Calculated properties

At the r2SCAN level, monoclinic Ca1 Nb4 O8 (space group Cm) shows a shear modulus of 98.3 GPa, a Young's modulus of 249 GPa, a Poisson ratio of 0.27, a density of 5.60 g/cm³, a hydrostatic bulk modulus of 175 GPa and a universal anisotropy index of 0.14.